Calculated properties

zinc oxide ZnO, N_O-V_O associate, charge +2, spin 1/2, about Cs symmetry, nucleus: Zn with 1 N at 1.94 Å and 3 O at 1.98 Å, 1.94 Å from the atom with the most spin by DD-PBE0 on HSE06 geometries → ⁶⁷Zn electric quadrupole coupling e²qQ/h -13.1 MHz, Voronoi spin population of the atom 0.012 electrons